Calculated properties

When N4 Nb3 Ta1 (space group C2) is calculated with rVV10 (remark: doubtful: the k-points may have missed a band edge, or a crossing of bands), the harmonic average of the effective mass of holes over crystal directions is 0.823 m_0.